CaYPt2 [P4/mmm], +1.5% uniaxial strain along [001] | MS0 (remark: doubtful) | Fermi velocity averaged over the Fermi surface 6.921 10⁵ m/s
Al2InN4Sc [C2/m], (001) plane strained biaxially by +2%, remaining dimensions unchanged | HSE06 hybrid DFT | calculated lowest direct bandgap 3.229 eV
Ca2S3Y [P-3m1] | DFT-LDA | near-Fermi-level density of states (DOS, window half-width ≈ 0.2 eV) 0.209 states/eV per atom
Au2CaMg [P4/mmm] | r2SCAN+SOC | atomic volume 20.3 Å³ per atom
MoNi3 [P63/mmc] | DFT (PBEsol) | frequency of the lowest Γ-point optical mode (negative values denote imaginary frequencies) 130.2 cm⁻¹ | ρph(300 K) in the ab plane 22.69 micro-ohm cm | phonon-limited electrical resistivity ρc at 300 K 85.97 micro-ohm cm | electron-phonon coupling constant λ 0.422 | electron MFP at 300 K 4.290 nm
In2PdPt [Fm-3m] | r2SCAN meta-GGA (remark: without LO-TO splitting) | highest Γ-point phonon frequency 145 cm⁻¹
AlLiO4Zn2 [I-42m] | DFT (PBEsol) | elastic stiffness constant C13 110.1 GPa | elastic stiffness constant C33 158.1 GPa | elastic stiffness constant C44 76.72 GPa | VRH Poisson's ratio 0.331 | polycrystalline P-wave velocity 6.501 km/s | polycrystalline transverse sound velocity 3.269 km/s
AgInSTe [I212121] | r2SCAN-L | me* 0.09 mₑ
Ga3AlBSb5 [R3m] | DFT (PBEsol) | near-Fermi-level density of states (DOS, window half-width ≈ 0.2 eV) 0.036 states/eV per atom
S4Se2Zr3 [P3m1] | HISS+SOC | calculated band-gap energy 1.49 eV
GeO2SiSr6 [Imm2] | mTASK | me* 0.21 mₑ
AgCdScSe3 [Cm] | DFT (PBEsol) (remark: doubtful) | hole effective mass (harmonic mean over directions) 0.514 mₑ